Computed values

Compound & Case & Functional & Remark & Result \\
\hline
clean GaAs(110) & Si atom (in Cl5Si2; bonded to 2 Cl and Si, and to As of the surface) of reacted Si2Cl6 (split into Cl5Si2 (on As) and Cl (on Ga)), surface concentration Γ = 0.74 nm⁻² & PBEsol ΔSCF on r2SCAN+rVV10 geometries & its lab check passed, but had no case like this; other products may be lower & Si 2p3/2 binding energy (referenced to the vacuum level of the adsorbate-free surface, calibrated to one measured line) 106.85 eV \\
SiO2(101) (α-cristobalite, 4.9 single silanols/nm²) & band of the skeletal bend at CH bonded to two C and Hf (the lower in wavenumber of 2 such; 2 modes per cell) at the reacting site before the step O-Hf(C5H5)(NMe2)(OH)* + H2O → O-Hf(C5H5)(OH)2* + HNMe2 (earlier: HfCp(NMe2)3 binds at O-H and loses NMe2 as HNMe2, then H2O replaces the grafted group's NMe2 with OH, releasing HNMe2), 1.6 nm² supercell & GGA-PBEsol & such values missed their lab check in r2SCAN+rVV10 & ω_harm (intensity-weighted mean) 612 cm⁻¹ \\